DFT results

Compound; Symmetry; Case; Theory; Remark; Substitution energy E_sub [eV]
InGaAl2P4; P-4m2; Pb substituting for Al (site 3 of 3), 1 in 8; r²SCAN; doubtful; 2.66
BaWO4 (barium tungsten oxide); C2/c; S replacing O, on 1 of 16 sublattice sites; HSE; -; 2.99
MnB2GeO6; R-3; Sn replacing B, on 1 of 8 sublattice sites; HSE; doubtful: it includes the strain energy of another functional's geometry; 7.43
In3Ga2P4As; I-4m2; Sn replacing In (next to 2 As and 2 P), on 1 of 9 sublattice sites; HSE; doubtful: it includes the strain energy of another functional's geometry; 1.60